MoTi5N6 (space group P-3m1) / AM05 (remark: doubtful: it includes the strain energy of another functional's geometry) / formation enthalpy -1.79 eV atom⁻¹